DFT results

- InGaZnO4 (amorphous, quench rate = 3 K/ps), Ga atom (neighbours O at 1.83, 1.84, 1.86 and 1.88 Å; nearest metal Zn at 2.99 Å; 3.95 Å from the defect) at an O vacancy (charge +1; the missing O was bonded to 2 Ga and 1 Zn; nearest metals Ga at 1.6 Å, Zn at 1.7 Å, Ga at 2.1 Å, Zn at 3.6 Å and Zn at 3.6 Å): LAK on r2SCAN geometries (remark: a learned potential made the glass; this form is never the stable one in HSE06) net s spin on the atom (in its PAW sphere) 0.002 electrons, net p spin on the atom (in its PAW sphere) 0.003 electrons, net d spin on the atom (in its PAW sphere) 0.001 electrons